Calculated properties

[PET-OMat-S (machine-learned potential)] trigonal neodymium oxyselenide [P-3m1, no. 164], biaxially strained by -2% in the (0001) plane: E(ε) − E(0) = 9.650 meV atom⁻¹, average in-plane normal stress (+ tensile, − compressive) = -4.030 GPa